hybrid DFT (HSE06) run on AlCrO2Cl2 in Pmm2 finished: theoretical band gap = 3.96 eV
GW (G0W0@HSE06) run on Ag2SSnTe3Zn in Cm finished: theoretical band gap = 0.74 eV
hybrid DFT (HSE06) run on ThS3 in Cmcm finished: theoretical band gap = 2.61 eV
DFT (r2SCAN) run on DyRu2Si2 in I4/mmm (remark: 4f levels left out) finished: theoretical band gap = 0.00 eV
hybrid DFT (HSE06) run on O21Si6Sr7Zr in R-3 finished: theoretical band gap = 6.21 eV
GW (G0W0@r2SCAN) run on AuGaSe2 in P42/m finished: theoretical band gap = 3.35 eV
hybrid DFT (HSE06) run on CsZnI3 in Cmc21 finished: theoretical band gap = 4.09 eV
DFT (r2SCAN) run on F6LiPdRb in P312 finished: theoretical band gap = 2.81 eV
DFT (r2SCAN) run on AlMg3Sc4 in P4/mmm finished: theoretical band gap = 0.00 eV
hybrid DFT (HSE06) run on CsMnGa2(PO4)3·2H2O in C2/c finished: theoretical band gap = 4.93 eV
hybrid DFT (HSE06) run on Cs2TlCa2Cl7 in I4/mmm finished: theoretical band gap = 5.80 eV
r2SCAN+rVV10 run on HfMnSe5Sr2 in Cmc21 finished: theoretical band gap = 0.92 eV
hybrid DFT (HSE06) run on FePtSe4 in C2/m finished: theoretical band gap = 0.00 eV
DFT (r2SCAN) run on Al5Ni2Sc in I4/mmm finished: theoretical band gap = 0.00 eV
hybrid DFT (HSE06) run on AlH6LiMg in P42nm finished: theoretical band gap = 4.76 eV
hybrid DFT (HSE06) run on MnO3Zn in Pnma finished: theoretical band gap = 2.15 eV